According to DFT (r2SCAN), Be-doped GaAlAs₂ (P-4m2, 3.12% of Al sites substituted, 3.4×10²⁰ cm⁻³) (ordered alloy, neutral dopants in a periodic supercell, undoped r2SCAN lattice parameters, without SOC) (remark: not checked against measurements) has a Γ-valley energy relative to the conduction band minimum in the undoped host of 0.074 eV, a Gamma-valley energy shift with respect to the CB edge due to doping of 0.003 eV, a conduction valley energy at k = 0.94·M (from Γ) relative to the CBM in the undoped host of 0.304 eV and a variation with doping of Ec − E_CBM for the valley at 0.94 of the way from Γ to M of 0.006 eV.